{"formula": "Y3AuZn2", "sg": "P-3m1", "case": "(10-10) slab, 13.0 Å thick film", "xc": "DFT-r2SCAN", "near-Fermi-level density of states (DOS, window half-width ≈ 0.2 eV) [states/eV per atom]": 0.838}
{"formula": "Zr4NiGe", "sg": "I422", "case": "(100) surface, 9.7 Å film", "xc": "DFT-r2SCAN", "near-Fermi-level density of states (DOS, window half-width ≈ 0.2 eV) [states/eV per atom]": 1.166}
{"formula": "Ga", "sg": "Cmcm", "case": "(010) slab, 8.0 Å thick film", "xc": "DFT-HSE06", "near-Fermi-level density of states (DOS, window half-width ≈ 0.2 eV) [states/eV per atom]": 0.397}
{"formula": "La2Pt2In", "sg": "P4/mbm", "xc": "DFT-r2SCAN", "remark": "doubtful", "near-Fermi-level density of states (DOS, window half-width ≈ 0.2 eV) [states/eV per atom]": 0.527}
{"formula": "Hf2Sn", "sg": "I4/mmm", "case": "(001) slab, 19.2 Å thick film", "xc": "vdW-DF-C09", "near-Fermi-level density of states (DOS, window half-width ≈ 0.2 eV) [states/eV per atom]": 1.020}
{"formula": "La2Ni3", "sg": "Cmce", "xc": "vdW-DF", "near-Fermi-level density of states (DOS, window half-width ≈ 0.2 eV) [states/eV per atom]": 0.867}
{"formula": "YNi4Sn6", "sg": "I-42m", "case": "(001) slab, 13.9 Å thick film", "xc": "DFT-HSE06", "near-Fermi-level density of states (DOS, window half-width ≈ 0.2 eV) [states/eV per atom]": 0.365}
{"formula": "Ti5Ge", "sg": "Cmmm", "xc": "DFT-r2SCAN", "near-Fermi-level density of states (DOS, window half-width ≈ 0.2 eV) [states/eV per atom]": 0.939}
{"formula": "Pd2AsTe", "sg": "P-6m2", "xc": "DFT-r2SCAN", "near-Fermi-level density of states (DOS, window half-width ≈ 0.2 eV) [states/eV per atom]": 0.523}
{"formula": "Ni2AuZn", "sg": "I-4m2", "case": "(100) slab, 7.5 Å thick film", "xc": "BLYP", "near-Fermi-level density of states (DOS, window half-width ≈ 0.2 eV) [states/eV per atom]": 1.179}
{"formula": "YPdBi2", "sg": "P4/nmm", "case": "(100) slab, 6.9 Å thick film", "xc": "DFT-r2SCAN", "remark": "doubtful", "near-Fermi-level density of states (DOS, window half-width ≈ 0.2 eV) [states/eV per atom]": 0.730}
{"formula": "Zr5TiC6", "sg": "C2/m", "case": "(100) surface, 6.9 Å film", "xc": "r2SCAN+SOC", "near-Fermi-level density of states (DOS, window half-width ≈ 0.2 eV) [states/eV per atom]": 0.152}
{"formula": "BaNiSnGe2", "sg": "I4mm", "case": "(100) surface, 4.6 Å film", "xc": "DFT-PBEsol", "near-Fermi-level density of states (DOS, window half-width ≈ 0.2 eV) [states/eV per atom]": 0.662}
{"formula": "CrMn2Al", "sg": "P4/mmm", "xc": "DFT (LDA)", "remark": "doubtful", "near-Fermi-level density of states (DOS, window half-width ≈ 0.2 eV) [states/eV per atom]": 0.834, "mean magnitude of the group velocity on the Fermi surface [10⁵ m/s]": 2.116, "near-E_F spin polarization [%]": -71.88, "largest single-site spin moment (m_max) [μ_B]": 0.800}
{"formula": "Pt4NiCu4", "case": "(001) film, about 7 Å thick (on the ordered crystal's own axes), with Au for the outermost Cu", "xc": "DFT-PBEsol", "remark": "doubtful", "near-Fermi-level density of states (DOS, window half-width ≈ 0.2 eV) [states/eV per atom]": 0.983}
{"formula": "Ta2Nb2CN", "sg": "P3m1", "case": "(11-20) slab, 7.8 Å thick film", "xc": "DFT-PBEsol", "near-Fermi-level density of states (DOS, window half-width ≈ 0.2 eV) [states/eV per atom]": 0.734}
{"formula": "RhPt", "sg": "I41/amd", "case": "(110) slab, 8.2 Å thick film", "xc": "rev-vdW-DF2", "near-Fermi-level density of states (DOS, window half-width ≈ 0.2 eV) [states/eV per atom]": 1.979}
{"formula": "HoNiGe2", "sg": "Cmcm", "xc": "HSEsol", "near-Fermi-level density of states (DOS, window half-width ≈ 0.2 eV) [states/eV per atom]": 0.310, "near-E_F spin polarization [%]": 0.96, "largest single-site spin moment (m_max) [μ_B]": 4.044}
{"formula": "Zr2C", "sg": "R-3m", "case": "(10-11) slab, 11.3 Å thick film", "xc": "DFT (LDA)", "near-Fermi-level density of states (DOS, window half-width ≈ 0.2 eV) [states/eV per atom]": 0.699}
{"formula": "Ti2SnN", "sg": "P63/mmc", "case": "(11-20) surface, 7.8 Å film", "xc": "DFT-HSE06", "near-Fermi-level density of states (DOS, window half-width ≈ 0.2 eV) [states/eV per atom]": 0.362}
{"formula": "HfV6Sn6", "sg": "P6/mmm", "case": "(10-11) surface, 4.1 Å film", "xc": "DFT-r2SCAN", "near-Fermi-level density of states (DOS, window half-width ≈ 0.2 eV) [states/eV per atom]": 0.860}
{"formula": "TiGe", "sg": "Cmcm", "case": "(001) slab, 12.8 Å thick film", "xc": "r2SCAN+SOC", "near-Fermi-level density of states (DOS, window half-width ≈ 0.2 eV) [states/eV per atom]": 0.468}
{"formula": "Ca4Pt3Ag", "sg": "R-3m", "xc": "vdW-DF2", "near-Fermi-level density of states (DOS, window half-width ≈ 0.2 eV) [states/eV per atom]": 0.263}
{"formula": "Y3RhPd2InSn2", "sg": "Amm2", "case": "(110) slab, 7.1 Å thick film", "xc": "SOGGA", "near-Fermi-level density of states (DOS, window half-width ≈ 0.2 eV) [states/eV per atom]": 0.545}
{"formula": "Sc3Au2Cu", "sg": "P4/mmm", "case": "(101) slab, 9.4 Å thick film", "xc": "DFT-r2SCAN", "near-Fermi-level density of states (DOS, window half-width ≈ 0.2 eV) [states/eV per atom]": 0.795}
{"formula": "Rh3Ga", "sg": "I4/mmm", "case": "(100) slab, 3.8 Å thick film", "xc": "DFT-r2SCAN", "near-Fermi-level density of states (DOS, window half-width ≈ 0.2 eV) [states/eV per atom]": 1.492}
{"formula": "Ca4Mg3", "sg": "R-3", "case": "(11-20) slab, 14.9 Å thick film", "xc": "DFT (LDA)", "near-Fermi-level density of states (DOS, window half-width ≈ 0.2 eV) [states/eV per atom]": 1.049}
{"formula": "TaIr5", "sg": "Cmmm", "case": "(100) slab, 5.8 Å thick film", "xc": "BLYP", "near-Fermi-level density of states (DOS, window half-width ≈ 0.2 eV) [states/eV per atom]": 1.180}
{"formula": "Ta5Sn", "case": "(010) surface slab, approximately 14 Å thick, {110} in cubic notation, with vanadium replacing the outermost tantalum", "xc": "DFT-HSE06", "near-Fermi-level density of states (DOS, window half-width ≈ 0.2 eV) [states/eV per atom]": 0.430, "near-E_F spin polarization [%]": -18.71, "largest single-site spin moment (m_max) [μ_B]": 2.666}
{"formula": "HfIr2Zn", "sg": "Fm-3m", "case": "(110) surface, 11.0 Å film", "xc": "DFT-HSE06", "remark": "doubtful", "near-Fermi-level density of states (DOS, window half-width ≈ 0.2 eV) [states/eV per atom]": 0.419}
{"formula": "Zn2In3", "sg": "P4/mbm", "case": "(100) slab, 14.4 Å thick film", "xc": "r2SCAN+SOC", "near-Fermi-level density of states (DOS, window half-width ≈ 0.2 eV) [states/eV per atom]": 0.337}
{"formula": "U2SbN2", "sg": "I4/mmm", "case": "(100) slab, 7.6 Å thick film", "xc": "DFT-r2SCAN", "near-Fermi-level density of states (DOS, window half-width ≈ 0.2 eV) [states/eV per atom]": 0.577, "near-E_F spin polarization [%]": 62.86, "largest single-site spin moment (m_max) [μ_B]": 1.523}